Relaxed structures from a DFT study of SiH2CH3 adsorbed on Co/Si-terminated CoSi(100) precovered with 6.8 CH3 per nm²

They can include metastable forms and reference structures, such as a clean host or a free molecule. Learned potentials proposed many of the starting structures, and made any amorphous part.

A slab (C9Co48H29Si49), relaxed in rev-vdW-DF2 with the first 48 atoms held:
135
Lattice="12.4992 0 0 -3.1248 9.3744 0 0 0 25" pbc="T T F"
Co 0 2.219 6
Co 6.25 2.219 6
Co 3.125 5.344 6
Co 9.374 5.344 6
Co 0 8.469 6
Co 6.25 8.469 6
Si 0.983 0 6.055
Si 7.232 0 6.055
Si 4.107 3.125 6.055
Si 10.357 3.125 6.055
Si 0.983 6.25 6.055
Si 7.232 6.25 6.055
Si 4.687 0.58 6.874
Si 10.937 0.58 6.874
Co 2.468 1.562 6.929
Co 8.718 1.562 6.929
Si 1.562 3.704 6.874
Si 7.812 3.704 6.874
Co -0.657 4.687 6.929
Co 5.593 4.687 6.929
Si -1.562 6.829 6.874
Si 4.687 6.829 6.874
Co 2.468 7.812 6.929
Co 8.718 7.812 6.929
Co 4.687 2.468 8.21
Co 10.937 2.468 8.21
Co 1.562 5.593 8.21
Co 7.812 5.593 8.21
Co -1.562 8.718 8.21
Co 4.687 8.718 8.21
Si 0.58 1.562 8.264
Si 6.829 1.562 8.264
Si 3.704 4.687 8.264
Si 9.954 4.687 8.264
Si 0.58 7.812 8.264
Si 6.829 7.812 8.264
Co 5.344 0 9.139
Co 11.594 0 9.139
Si 3.125 0.983 9.084
Si 9.374 0.983 9.084
Co 2.219 3.125 9.139
Co 8.469 3.125 9.139
Si 0 4.107 9.084
Si 6.25 4.107 9.084
Co -0.906 6.25 9.139
Co 5.344 6.25 9.139
Si 3.125 7.232 9.084
Si 9.374 7.232 9.084
Co 0.008 2.225 10.415
Co 6.264 2.219 10.403
Co 3.151 5.356 10.404
Co 9.387 5.363 10.415
Co 0.012 8.481 10.41
Co 6.268 8.477 10.414
Si 4.108 3.126 10.48
Si 10.352 3.111 10.495
Si 0.984 6.243 10.482
Si 7.231 6.264 10.483
Si -2.146 9.36 10.51
Si 4.112 9.351 10.498
Si 4.693 0.564 11.304
Si 10.932 0.559 11.324
Si 1.599 3.67 11.316
Si 7.807 3.681 11.309
Co -0.641 4.624 11.347
Co 5.596 4.667 11.303
Si -1.553 6.809 11.316
Si 4.701 6.791 11.332
Co 2.475 1.539 11.355
Co 8.733 1.517 11.352
Co 2.486 7.761 11.364
Co 8.73 7.793 11.378
Co 1.605 5.536 12.531
Co 7.832 5.597 12.538
Co 4.738 2.499 12.56
Co 10.954 2.455 12.599
Co -1.509 8.708 12.611
Co 4.719 8.667 12.583
Si 6.866 1.527 12.762
Si 0.594 1.601 12.762
Si 9.946 4.702 12.771
Si 0.607 7.781 12.771
Si 3.716 4.659 12.869
Si 6.848 7.792 12.855
Co 8.492 3.052 13.406
Co -0.841 6.18 13.361
Co 2.276 9.308 13.373
Co 5.407 6.102 13.491
Co 8.571 9.318 13.455
Si 3.294 0.905 13.58
Co 2.254 2.955 13.577
Si 6.352 4.037 13.573
Si 0.108 4.053 13.591
Si 9.464 0.902 13.726
Si 3.256 7.118 13.719
Si 9.499 7.126 13.715
H 8.444 9.2 14.994
H 5.368 0.086 15.141
Si 0.42 0.886 15.099
H -0.791 6.038 15.113
C 4.278 0.441 15.205
H 8.336 3.097 15.167
C 7.235 3.439 15.208
C -0.504 4.918 15.205
C 2.676 3.311 15.508
C 5.507 6.235 15.483
C 2.574 6.903 15.506
H 1.482 7.011 15.511
C 8.982 0.546 15.558
H 3.73 3.623 15.597
C 9.176 6.757 15.576
H 7.888 0.543 15.674
H 6.697 2.611 15.688
H -1.38 4.449 15.667
H 1.512 0.107 15.763
H 4.363 1.379 15.77
H 9.24 5.677 15.777
H 6.567 6.163 15.751
H 0.633 9.046 15.789
H 2.045 4.103 15.925
H 7.282 4.311 15.873
H 0.326 4.966 15.923
H 2.838 5.91 15.886
H 8.196 7.123 15.906
H 5.124 7.192 15.857
H 6.24 8.935 15.855
H 4.966 5.424 15.994
H 2.548 2.413 16.131
H 9.406 1.304 16.235
H 11.259 2.438 16.15
H 9.95 7.269 16.172
H 3.006 7.653 16.186
C -0.325 1.931 16.474
H 0.381 2.665 16.883
H 11.914 1.22 17.278

A slab (C9Co48H29Si49), relaxed in rev-vdW-DF2 with the first 48 atoms held:
135
Lattice="12.4992 0 0 -3.1248 9.3744 0 0 0 25" pbc="T T F"
Co 0 2.219 6
Co 6.25 2.219 6
Co 3.125 5.344 6
Co 9.374 5.344 6
Co 0 8.469 6
Co 6.25 8.469 6
Si 0.983 0 6.055
Si 7.232 0 6.055
Si 4.107 3.125 6.055
Si 10.357 3.125 6.055
Si 0.983 6.25 6.055
Si 7.232 6.25 6.055
Si 4.687 0.58 6.874
Si 10.937 0.58 6.874
Co 2.468 1.562 6.929
Co 8.718 1.562 6.929
Si 1.562 3.704 6.874
Si 7.812 3.704 6.874
Co -0.657 4.687 6.929
Co 5.593 4.687 6.929
Si -1.562 6.829 6.874
Si 4.687 6.829 6.874
Co 2.468 7.812 6.929
Co 8.718 7.812 6.929
Co 4.687 2.468 8.21
Co 10.937 2.468 8.21
Co 1.562 5.593 8.21
Co 7.812 5.593 8.21
Co -1.562 8.718 8.21
Co 4.687 8.718 8.21
Si 0.58 1.562 8.264
Si 6.829 1.562 8.264
Si 3.704 4.687 8.264
Si 9.954 4.687 8.264
Si 0.58 7.812 8.264
Si 6.829 7.812 8.264
Co 5.344 0 9.139
Co 11.594 0 9.139
Si 3.125 0.983 9.084
Si 9.374 0.983 9.084
Co 2.219 3.125 9.139
Co 8.469 3.125 9.139
Si 0 4.107 9.084
Si 6.25 4.107 9.084
Co -0.906 6.25 9.139
Co 5.344 6.25 9.139
Si 3.125 7.232 9.084
Si 9.374 7.232 9.084
Co 0.016 2.219 10.396
Co 6.257 2.214 10.414
Co 3.147 5.367 10.417
Co 9.397 5.366 10.403
Co 0.014 8.472 10.415
Co 6.23 8.468 10.439
Si 4.106 3.111 10.485
Si 10.357 3.126 10.467
Si 0.984 6.265 10.474
Si 7.227 6.251 10.484
Si -2.14 9.35 10.494
Si 4.098 9.343 10.562
Si 4.681 0.541 11.319
Si 10.929 0.563 11.302
Co 2.486 1.512 11.344
Co 8.735 1.53 11.347
Si 1.559 3.67 11.303
Si 7.849 3.684 11.287
Co -0.659 4.672 11.291
Si -1.547 6.803 11.328
Si 4.706 6.831 11.348
Co 5.618 4.615 11.354
Co 2.506 7.769 11.394
Co 8.724 7.774 11.367
Co 10.995 2.502 12.533
Co 1.566 5.574 12.516
Co 7.856 5.561 12.529
Co 4.688 2.437 12.582
Co -1.539 8.673 12.587
Si 0.621 1.522 12.74
Si 6.812 1.649 12.726
Si 3.694 4.663 12.747
Si 9.98 4.7 12.832
Si 6.859 7.773 12.807
Co 4.753 8.797 12.85
Si 0.584 7.789 12.854
Co 2.228 3.035 13.408
Co 5.396 6.15 13.365
Co 2.281 9.282 13.434
Co 8.522 9.329 13.379
Co 8.575 3.034 13.46
Co -0.847 6.108 13.494
Si 9.554 0.95 13.631
Si 0.082 4.028 13.555
Si 6.419 4.027 13.593
Si 3.24 0.886 13.743
Si 3.211 7.048 13.678
Si 9.496 7.141 13.726
H 5.356 0.002 14.997
Si 7.07 0.161 14.973
H 11.728 0.264 15.11
C 10.616 0.546 15.223
H 2.021 3.057 15.181
C 0.912 3.366 15.193
H 5.394 5.791 15.195
C 5.744 4.704 15.258
H 7.015 1.587 15.428
C 8.966 3.428 15.387
H 2.362 5.496 15.412
C -0.761 6.236 15.485
C 2.754 6.517 15.477
H 7.728 7.043 15.526
C 8.826 6.985 15.525
C 2.847 0.594 15.604
H 0.37 2.507 15.605
H 10.046 3.569 15.556
H 4.881 4.138 15.634
H 8.447 4.325 15.735
H 1.776 0.708 15.828
H 10.679 1.5 15.765
H 0.291 6.136 15.769
H 0.905 4.199 15.911
H -1.125 7.202 15.856
H 1.993 7.168 15.925
H 0.032 8.954 15.887
H 7.058 9.138 15.854
H 8.624 2.583 16.003
H 6.545 4.735 16.01
H -1.333 5.437 15.979
H 9.131 6.03 15.965
H 3.627 6.489 16.137
H 3.421 1.316 16.209
H 9.225 7.789 16.161
H 5.167 7.822 16.443
C 4.58 8.738 16.578
H 8.335 0.12 17.07
H 3.733 8.526 17.249

A slab (C9Co48H29Si49), relaxed in rev-vdW-DF2 with the first 48 atoms held:
135
Lattice="12.4992 0 0 -3.1248 9.3744 0 0 0 25" pbc="T T F"
Co 0 2.219 6
Co 6.25 2.219 6
Co 3.125 5.344 6
Co 9.374 5.344 6
Co 0 8.469 6
Co 6.25 8.469 6
Si 0.983 0 6.055
Si 7.232 0 6.055
Si 4.107 3.125 6.055
Si 10.357 3.125 6.055
Si 0.983 6.25 6.055
Si 7.232 6.25 6.055
Si 4.687 0.58 6.874
Si 10.937 0.58 6.874
Co 2.468 1.562 6.929
Co 8.718 1.562 6.929
Si 1.562 3.704 6.874
Si 7.812 3.704 6.874
Co -0.657 4.687 6.929
Co 5.593 4.687 6.929
Si -1.562 6.829 6.874
Si 4.687 6.829 6.874
Co 2.468 7.812 6.929
Co 8.718 7.812 6.929
Co 4.687 2.468 8.21
Co 10.937 2.468 8.21
Co 1.562 5.593 8.21
Co 7.812 5.593 8.21
Co -1.562 8.718 8.21
Co 4.687 8.718 8.21
Si 0.58 1.562 8.264
Si 6.829 1.562 8.264
Si 3.704 4.687 8.264
Si 9.954 4.687 8.264
Si 0.58 7.812 8.264
Si 6.829 7.812 8.264
Co 5.344 0 9.139
Co 11.594 0 9.139
Si 3.125 0.983 9.084
Si 9.374 0.983 9.084
Co 2.219 3.125 9.139
Co 8.469 3.125 9.139
Si 0 4.107 9.084
Si 6.25 4.107 9.084
Co -0.906 6.25 9.139
Co 5.344 6.25 9.139
Si 3.125 7.232 9.084
Si 9.374 7.232 9.084
Co 0.021 2.216 10.407
Co 6.258 2.219 10.42
Co 3.157 5.368 10.409
Co 9.392 5.36 10.404
Co 0.011 8.476 10.412
Co 6.23 8.474 10.437
Si 4.104 3.107 10.495
Si 10.36 3.112 10.47
Si 0.987 6.261 10.469
Si 7.226 6.258 10.477
Si -2.145 9.364 10.495
Si 4.096 9.35 10.565
Si 4.676 0.551 11.319
Si 10.932 0.561 11.31
Co 2.484 1.517 11.344
Co 8.732 1.533 11.348
Si 1.583 3.653 11.295
Si 7.841 3.688 11.29
Co -0.646 4.632 11.318
Si -1.549 6.803 11.316
Si 4.709 6.831 11.345
Co 5.611 4.623 11.352
Co 2.51 7.77 11.398
Co 8.722 7.782 11.35
Co 10.997 2.482 12.543
Co 1.576 5.542 12.489
Co 7.841 5.584 12.526
Co 4.7 2.446 12.594
Co -1.547 8.696 12.574
Si 0.64 1.54 12.845
Si 6.828 1.656 12.752
Si 3.692 4.655 12.751
Si 9.948 4.71 12.751
Si 0.581 7.819 12.8
Si 6.866 7.761 12.822
Co 4.764 8.784 12.839
Co -0.853 6.155 13.372
Co 5.367 6.157 13.383
Co 2.294 9.316 13.423
Co 8.517 9.304 13.382
Co 2.286 2.998 13.482
Co 8.555 3.055 13.471
Si 9.541 0.963 13.645
Si 0.138 3.999 13.553
Si 6.411 4.049 13.594
Si 3.194 7.059 13.658
Si 9.524 7.166 13.729
Si 3.229 0.855 13.791
H 5.389 0.1 14.979
Si 7.114 0.075 14.974
H 11.724 0.213 15.091
C 10.609 0.495 15.218
C -0.522 4.754 15.198
C 5.757 4.775 15.247
H 5.329 5.841 15.165
H -0.826 5.865 15.162
H 1.63 6.004 15.239
C 8.709 3.46 15.421
C 2.501 6.641 15.413
H 7.165 1.471 15.485
C 2.359 3.195 15.469
C 2.8 0.228 15.564
H -1.4 4.232 15.592
H 8.734 4.54 15.596
C 9.159 7.025 15.618
H -0.142 8.519 15.602
H 4.943 4.189 15.693
H 1.744 0.418 15.807
H 10.703 1.423 15.803
H 3.331 2.837 15.84
H 9.628 3.016 15.83
H 2.254 4.244 15.755
H 8.079 6.989 15.826
H 7.05 9.068 15.824
H 0.28 4.749 15.949
H 1.57 2.613 15.968
H 7.864 3.041 15.987
H 6.588 4.888 15.955
H 3.226 6.086 16.024
H 2.151 7.518 15.966
H 9.63 6.136 16.054
H 9.588 7.907 16.119
H 3.431 0.725 16.317
H 4.934 7.534 16.419
C 4.531 8.545 16.556
H 5.301 9.177 17.022
H 3.684 8.495 17.258

A slab (C9Co48H29Si49), relaxed in rev-vdW-DF2 with the first 48 atoms held:
135
Lattice="12.4992 0 0 -3.1248 9.3744 0 0 0 25" pbc="T T F"
Co 0 2.219 6
Co 6.25 2.219 6
Co 3.125 5.344 6
Co 9.374 5.344 6
Co 0 8.469 6
Co 6.25 8.469 6
Si 0.983 0 6.055
Si 7.232 0 6.055
Si 4.107 3.125 6.055
Si 10.357 3.125 6.055
Si 0.983 6.25 6.055
Si 7.232 6.25 6.055
Si 4.687 0.58 6.874
Si 10.937 0.58 6.874
Co 2.468 1.562 6.929
Co 8.718 1.562 6.929
Si 1.562 3.704 6.874
Si 7.812 3.704 6.874
Co -0.657 4.687 6.929
Co 5.593 4.687 6.929
Si -1.562 6.829 6.874
Si 4.687 6.829 6.874
Co 2.468 7.812 6.929
Co 8.718 7.812 6.929
Co 4.687 2.468 8.21
Co 10.937 2.468 8.21
Co 1.562 5.593 8.21
Co 7.812 5.593 8.21
Co -1.562 8.718 8.21
Co 4.687 8.718 8.21
Si 0.58 1.562 8.264
Si 6.829 1.562 8.264
Si 3.704 4.687 8.264
Si 9.954 4.687 8.264
Si 0.58 7.812 8.264
Si 6.829 7.812 8.264
Co 5.344 0 9.139
Co 11.594 0 9.139
Si 3.125 0.983 9.084
Si 9.374 0.983 9.084
Co 2.219 3.125 9.139
Co 8.469 3.125 9.139
Si 0 4.107 9.084
Si 6.25 4.107 9.084
Co -0.906 6.25 9.139
Co 5.344 6.25 9.139
Si 3.125 7.232 9.084
Si 9.374 7.232 9.084
Co 0.008 2.227 10.413
Co 6.256 2.247 10.383
Co 9.396 5.345 10.421
Co 3.139 5.368 10.424
Co 0.027 8.458 10.411
Co 6.248 8.473 10.436
Si 10.36 3.136 10.488
Si 4.092 3.152 10.454
Si 0.982 6.242 10.524
Si 7.234 6.229 10.508
Si 4.099 9.346 10.518
Si -2.133 9.353 10.469
Si 4.689 0.542 11.277
Si 10.977 0.553 11.29
Co 2.475 1.507 11.322
Si 1.561 3.676 11.329
Si 7.846 3.697 11.322
Si -1.53 6.792 11.321
Si 4.702 6.806 11.33
Co 8.755 7.746 11.345
Co 8.702 1.55 11.352
Co -0.647 4.652 11.362
Co 5.611 4.657 11.351
Co 2.499 7.776 11.42
Co 4.671 2.461 12.479
Co -1.506 8.712 12.538
Si 6.764 1.721 12.616
Co 10.953 2.474 12.572
Co 7.857 5.527 12.61
Co 1.58 5.559 12.605
Si 6.882 7.743 12.749
Co 4.741 8.705 12.711
Si 0.573 1.575 12.761
Si 3.724 4.691 12.835
Si 9.985 4.638 12.904
Si 0.621 7.79 12.872
Co 5.442 0.025 13.438
Si 9.55 0.851 13.416
Co 2.272 3.023 13.375
Co 5.447 6.17 13.446
Co 8.493 9.29 13.399
Si 3.261 0.876 13.546
Co -0.857 6.157 13.482
Co 8.501 2.962 13.618
Si 9.538 7.154 13.588
Si 6.244 4.049 13.739
Si 3.231 7.062 13.719
Si 0.126 4.032 13.779
H 7.659 2.035 14.605
Si 7.259 0.321 14.68
H 5.444 0.245 14.974
C 2.647 1.562 15.229
H 2.316 2.658 15.202
C 8.948 7.992 15.227
H 8.419 9.019 15.162
C 8.977 3.698 15.439
H 9.565 4.626 15.426
C 5.817 6.502 15.394
C -0.772 6.561 15.45
C 5.592 3.505 15.473
C 2.679 6.792 15.533
H 1.79 1.012 15.64
H 5.617 2.411 15.56
C -0.129 3.512 15.617
H 4.549 3.837 15.574
H -0.66 7.643 15.627
H 5.873 7.579 15.604
H -0.169 2.414 15.681
H 2.661 5.706 15.73
H 6.782 6.054 15.673
H 1.678 7.203 15.695
H 8.22 7.385 15.778
H -2.672 8.189 15.85
H 3.486 1.564 15.938
H 9.57 2.915 15.932
H 0.107 6.051 15.855
H 8.071 3.889 16.026
H 5.044 6.053 16.027
H -1.652 6.204 16.006
H -1.042 3.929 16.052
H 0.727 3.872 16.21
H 6.173 3.951 16.292
H 3.359 7.259 16.254
C 7.757 0.335 16.503
H 8.834 0.543 16.596
H 7.204 1.142 17.008
H 4.41 8.76 17.005

A slab (C9Co48H29Si49), relaxed in rev-vdW-DF2 with the first 48 atoms held:
135
Lattice="12.4992 0 0 -3.1248 9.3744 0 0 0 25" pbc="T T F"
Co 0 2.219 6
Co 6.25 2.219 6
Co 3.125 5.344 6
Co 9.374 5.344 6
Co 0 8.469 6
Co 6.25 8.469 6
Si 0.983 0 6.055
Si 7.232 0 6.055
Si 4.107 3.125 6.055
Si 10.357 3.125 6.055
Si 0.983 6.25 6.055
Si 7.232 6.25 6.055
Si 4.687 0.58 6.874
Si 10.937 0.58 6.874
Co 2.468 1.562 6.929
Co 8.718 1.562 6.929
Si 1.562 3.704 6.874
Si 7.812 3.704 6.874
Co -0.657 4.687 6.929
Co 5.593 4.687 6.929
Si -1.562 6.829 6.874
Si 4.687 6.829 6.874
Co 2.468 7.812 6.929
Co 8.718 7.812 6.929
Co 4.687 2.468 8.21
Co 10.937 2.468 8.21
Co 1.562 5.593 8.21
Co 7.812 5.593 8.21
Co -1.562 8.718 8.21
Co 4.687 8.718 8.21
Si 0.58 1.562 8.264
Si 6.829 1.562 8.264
Si 3.704 4.687 8.264
Si 9.954 4.687 8.264
Si 0.58 7.812 8.264
Si 6.829 7.812 8.264
Co 5.344 0 9.139
Co 11.594 0 9.139
Si 3.125 0.983 9.084
Si 9.374 0.983 9.084
Co 2.219 3.125 9.139
Co 8.469 3.125 9.139
Si 0 4.107 9.084
Si 6.25 4.107 9.084
Co -0.906 6.25 9.139
Co 5.344 6.25 9.139
Si 3.125 7.232 9.084
Si 9.374 7.232 9.084
Co 0.006 2.227 10.415
Co 6.27 2.219 10.415
Co 3.146 5.347 10.406
Co 9.395 5.365 10.408
Co 0.013 8.483 10.41
Co 6.264 8.482 10.411
Si 4.113 3.113 10.482
Si 10.347 3.108 10.502
Si 0.982 6.245 10.478
Si 7.233 6.262 10.478
Si -2.145 9.362 10.509
Si 4.108 9.365 10.501
Si 4.7 0.563 11.313
Si 10.924 0.564 11.324
Si 1.591 3.669 11.314
Si 7.828 3.67 11.31
Co -0.647 4.627 11.344
Co 5.61 4.634 11.327
Si -1.551 6.808 11.319
Si 4.696 6.795 11.316
Co 2.482 7.765 11.35
Co 2.476 1.539 11.354
Co 8.729 1.526 11.354
Co 8.737 7.794 11.375
Co 1.59 5.543 12.53
Co 7.846 5.584 12.517
Co 4.744 2.487 12.571
Co 10.956 2.456 12.607
Co -1.505 8.709 12.61
Co 4.714 8.69 12.575
Si 0.595 1.605 12.757
Si 3.685 4.659 12.787
Si 9.945 4.69 12.769
Si 0.609 7.77 12.777
Si 6.851 7.814 12.82
Si 6.887 1.544 12.867
Co -0.852 6.179 13.376
Co 5.389 6.157 13.37
Co 2.28 9.286 13.381
Co 8.575 9.328 13.443
Co 8.526 3.029 13.486
Si 3.301 0.897 13.589
Co 2.247 2.94 13.591
Si 6.402 4.045 13.578
Si 0.103 4.054 13.599
Si 3.266 7.136 13.708
Si 9.499 7.137 13.713
Si 9.448 0.882 13.77
H 8.439 9.207 14.977
H 5.358 0.026 15.144
Si 0.417 0.891 15.093
H -0.804 6.039 15.127
H 5.397 5.983 15.12
C 4.267 0.386 15.212
C -0.501 4.92 15.216
C 5.854 4.921 15.21
C 8.989 0.244 15.535
C 2.588 3.212 15.545
C 8.516 3.236 15.472
H 3.66 3.417 15.642
C 9.118 6.834 15.574
C 2.832 6.86 15.562
H 6.042 8.534 15.573
H 1.517 0.108 15.736
H 7.925 0.433 15.743
H 8.436 4.292 15.742
H -1.362 4.444 15.698
H 4.359 1.302 15.813
H 5.105 4.379 15.799
H 6.745 5.09 15.824
H 1.757 6.987 15.756
H 8.054 6.994 15.801
H 0.614 8.974 15.766
H 9.46 2.855 15.882
H 2.029 4.064 15.948
H 0.342 4.98 15.918
H 3.124 5.849 15.873
H 9.407 5.824 15.889
H 7.694 2.689 15.958
H 2.381 2.334 16.174
H 11.232 2.389 16.181
H 3.391 7.588 16.173
H 9.71 7.552 16.165
H 9.589 0.734 16.316
C -0.336 1.901 16.487
H 0.348 2.648 16.907
H 11.923 1.171 17.281

A slab (C8Co48H24Si48), relaxed in rev-vdW-DF2 with the first 48 atoms held:
128
Lattice="12.4992 0 0 -3.1248 9.3744 0 0 0 25" pbc="T T F"
Co 0 2.219 6
Co 6.25 2.219 6
Co 3.125 5.344 6
Co 9.374 5.344 6
Co 0 8.469 6
Co 6.25 8.469 6
Si 0.983 0 6.055
Si 7.232 0 6.055
Si 4.107 3.125 6.055
Si 10.357 3.125 6.055
Si 0.983 6.25 6.055
Si 7.232 6.25 6.055
Si 4.687 0.58 6.874
Si 10.937 0.58 6.874
Co 2.468 1.562 6.929
Co 8.718 1.562 6.929
Si 1.562 3.704 6.874
Si 7.812 3.704 6.874
Co -0.657 4.687 6.929
Co 5.593 4.687 6.929
Si -1.562 6.829 6.874
Si 4.687 6.829 6.874
Co 2.468 7.812 6.929
Co 8.718 7.812 6.929
Co 4.687 2.468 8.21
Co 10.937 2.468 8.21
Co 1.562 5.593 8.21
Co 7.812 5.593 8.21
Co -1.562 8.718 8.21
Co 4.687 8.718 8.21
Si 0.58 1.562 8.264
Si 6.829 1.562 8.264
Si 3.704 4.687 8.264
Si 9.954 4.687 8.264
Si 0.58 7.812 8.264
Si 6.829 7.812 8.264
Co 5.344 0 9.139
Co 11.594 0 9.139
Si 3.125 0.983 9.084
Si 9.374 0.983 9.084
Co 2.219 3.125 9.139
Co 8.469 3.125 9.139
Si 0 4.107 9.084
Si 6.25 4.107 9.084
Co -0.906 6.25 9.139
Co 5.344 6.25 9.139
Si 3.125 7.232 9.084
Si 9.374 7.232 9.084
Co 0.014 2.225 10.406
Co 6.265 2.221 10.418
Co 3.142 5.349 10.413
Co 9.399 5.359 10.404
Co 0.011 8.476 10.416
Co 6.265 8.481 10.408
Si 4.107 3.106 10.505
Si 10.357 3.126 10.484
Si 7.234 6.242 10.481
Si 0.982 6.254 10.475
Si -2.142 9.362 10.498
Si 4.105 9.369 10.51
Si 4.687 0.567 11.305
Si 10.937 0.569 11.316
Co 8.734 1.546 11.333
Si 1.561 3.681 11.313
Si 7.834 3.668 11.313
Co -0.652 4.672 11.306
Si -1.555 6.8 11.331
Si 4.706 6.809 11.317
Co 2.496 7.758 11.343
Co 2.485 1.52 11.354
Co 5.611 4.62 11.354
Co 8.725 7.77 11.361
Co 1.585 5.603 12.536
Co 7.855 5.552 12.532
Co 4.732 2.464 12.615
Co 10.996 2.506 12.567
Co -1.559 8.678 12.586
Co 4.746 8.739 12.602
Si 0.614 1.518 12.784
Si 3.692 4.71 12.776
Si 0.568 7.812 12.797
Si 6.852 7.772 12.773
Si 6.869 1.565 12.9
Si 9.981 4.688 12.852
Co 2.257 9.313 13.315
Co 2.247 3.051 13.407
Co 5.395 6.168 13.379
Co 8.489 9.316 13.4
Co 8.537 3.015 13.508
Co -0.829 6.12 13.495
Si 9.492 0.936 13.583
Si 0.11 4.044 13.576
Si 6.397 4.032 13.603
Si 3.256 0.913 13.716
Si 9.498 7.136 13.727
Si 3.284 7.191 13.664
H 11.49 0.044 15.176
C 10.401 0.403 15.22
H 2.102 3.107 15.172
C 1.005 3.458 15.211
C 5.691 4.779 15.234
H 5.305 5.864 15.16
C 8.701 3.199 15.492
C -0.666 6.311 15.473
H 7.751 6.935 15.538
C 8.848 6.875 15.519
C 2.969 0.621 15.597
H 4.836 4.207 15.619
C 2.914 7.232 15.551
H 0.46 2.639 15.701
H 9.775 3.226 15.739
H 0.403 6.27 15.719
H 6.728 8.983 15.743
H 1.898 0.662 15.849
H 10.47 1.309 15.837
H -1.066 7.266 15.835
H 2.031 7.83 15.818
H 8.25 4.122 15.87
H 1.058 4.339 15.865
H 9.157 5.886 15.879
H 2.762 6.209 15.932
H 0.225 9.01 15.897
H 8.236 2.349 16.017
H 6.479 4.853 15.996
H -1.18 5.495 16.004
H 3.793 7.668 16.052
H 3.505 1.393 16.173
H 9.258 7.631 16.205
